KTl$_{2}$CuCl$_{5}$ (No. 108) was studied in r²SCAN+U+rVV10, where its energy of formation equals -1.24 eV per atom.

Zr$_{6}$PdZn (No. 200) was studied in r2SCAN, where its interband ε2 (0.5 eV) equals 75, its interband ε2 (0.75 eV) equals 51, its interband ε2 (1 eV) equals 46, its interband ε2 (1.25 eV) equals 43, its interband ε2 (1.5 eV) equals 43 and its interband ε2 (2 eV) equals 25.